Q: What does DFT (LDA) give for Si substituting for N (site 4 of 4) in In3GaN4 [Pm] (6.25% Si)?
A: The lattice constant a is 5.639 Å, the lattice constant b is 3.399 Å, the lattice constant c is 6.072 Å, the mean distance from the doped site to its 4 nearest neighbours is 2.421 Å and the change in volume per atom is 3.691 %.

Q: What does DFT-PBE give for aluminum replacing silicon (site 1 of 2) in HfZrSi2O8 [I-4m2] (1-in-6 replacement)?
A: The lattice constant a is 6.658 Å, the lattice constant c is 6.073 Å, the mean distance from the doped site to its 4 nearest neighbours is 1.742 Å and the change in volume per atom is 1.190 %.

Task: estimate the DFT-PBE result for Sb substituting for Sn in Sr2HfSnO6 [I4/m] (1 in 4).
Answer: lattice constant a 5.782 Å, lattice constant c 8.338 Å, mean distance from the doped site to its 6 nearest neighbours 2.126 Å and change in volume per atom 0.886 %

Q: What does r²SCAN+D3(BJ) give for Al substituting for V in MoVS4 [P-6m2] (1 in 4)?
A: The lattice constant a is 3.194 Å, the lattice constant c is 12.06 Å, the mean distance from the doped site to its 6 nearest neighbours is 2.395 Å and the change in volume per atom is 0.660 %.